Simulation summary

Task: estimate the rev-vdW-DF2 result for an ordered monolayer of the carboxylic acid C9H18O2 (R-COOH → RCOO* + ½ H2, R = octyl) on pristine (100) face of ZrN (surface density 4.77 molecules per nm², 1 in each cell) (remark: this kind of calculation missed its lab check).
Answer: monolayer thickness (top atom of the uncoated surface to top atom of the molecules, excluding H) 11.7 angstrom